DFT results

We ran DFT (PBEsol) on rock salt Al0.83Sc0.17N with compensating vacancies on 2.08% of the cation sites and compensating vacancies on 2.08% of the N sites (fully relaxed Al39Sc8N47 supercell, one special quasi-random structure) (remark: the same calculation in r2SCAN+rVV10 missed its lab check) and found that its energy relative to the wurtzite phase is 73.4 meV per formula unit.